DFT results

crystal	case	theory	result
the fourth intermediate in the aqueous cleavage of the Ge-N bond of GeF3-NHGe(OH)3 (a cluster model of the oxidised surface of a nitride of Ge) by HF2⁻	3 further explicit waters, etchant at 1 mol/L, associative path; at this point: adduct	B3LYP-D4/C-PCM	Ge–N distance to the leaving group 2.041 Å; Ge-O bond length (entering group) 1.892 Å; ∠(new bond, bond to LG) 91 deg
second transition state in the aqueous cleavage of the Ge-N bond of GeF3-NHGe(OH)3 (a cluster model of the oxidised surface of a nitride of Ge) by HF2⁻	3 further explicit waters, etchant at 1 mol/L, associative path; at this point: 3 H transfers	B3LYP-D4/C-PCM	Ge–N distance to the leaving group 1.822 Å; abs(ν_imag) 533 cm^-1
fourth transition state in the aqueous cleavage of the Ge-N bond of GeF3-NH2 (a cluster model of the oxidised surface of a nitride of Ge) by H2O2 (keeping its O-O bond)	3 further explicit waters, etchant at 1 mol/L, associative path; at this point: Ge-O forms	B3LYP-D4/C-PCM	Ge–N distance to the leaving group 1.997 Å; abs(ν_imag) 77 cm^-1; Ge···O distance for the bond being formed 3.218 Å; angle between the forming bond and the leaving-group bond 83 deg